First-principles data

formula, space group, theory, E_form [eV per atom]
trigonal GaAlBN3, "P3m1, trigonal", r2SCAN+rVV10, -0.92
orthorhombic Pb4Bi2PN, "Amm2, orthorhombic", r2SCAN, 0.28